Simulation summary

Q: What does r2SCAN+rVV10 give for BiGaO3 (bismuth gallium oxide) (No. 161)?
A: The E_form is -1.72 eV/atom.

Q: What does r2SCAN meta-GGA give for zircon-type NbBO4?
A: The E_form is -2.80 eV/atom.

Task: estimate the r2SCAN meta-GGA result for FePd5 (Cmmm).
Answer: E_form -0.13 eV/atom

Task: estimate the HSE06+D3 result for chalcopyrite magnesium germanium diarsenide.
Answer: E_form -0.30 eV/atom

Task: estimate the r2SCAN meta-GGA result for La2Pd5Au12 intermetallic (No. 166).
Answer: E_form -0.43 eV/atom

Task: estimate the r2SCAN+rVV10 result for Rb4SnO3 (rubidium tin oxide) (No. 61).
Answer: E_form -1.48 eV/atom

Q: What does r2SCAN meta-GGA give for Ag2MgGeS4 (No. 82)?
A: The E_form is -0.65 eV/atom.

Task: estimate the HSE06 hybrid DFT result for Sr2Ti3O8 (strontium titanium oxide) (No. 12).
Answer: E_form -3.23 eV/atom

Task: estimate the r2SCAN meta-GGA result for Nb2Mn3Co intermetallic (No. 194).
Answer: E_form -0.08 eV/atom

Q: What does r2SCAN+rVV10 give for YAsS (Pnma)?
A: The E_form is -1.84 eV/atom.

Task: estimate the r2SCAN+rVV10 result for HfTeSe4 (No. 10).
Answer: E_form -0.76 eV/atom

Q: What does r2SCAN meta-GGA give for monazite-type neodymium(III) arsenate?
A: The E_form is -2.56 eV/atom.